Calculated properties

InGaZnO$_{4}$ in the amorphous phase, H atom (neighbours Ga at 1.57 Å (which has 3 O), In at 2.06 Å (5 O); nearest O at 2.49 and 2.55 Å) at interstitial H (charge -1; as H on metal; nearest metals Ga at 1.6 Å, In at 2.1 Å, In at 2.7 Å, Zn at 3.3 Å and In at 3.4 Å); HSE06 on r²SCAN geometries (remark: such values missed their lab check, which had only other elements; a learned potential made the glass; usually not the lowest form at this charge); ²H QCC (C_Q) 0.084 MHz; η (EFG) 0.25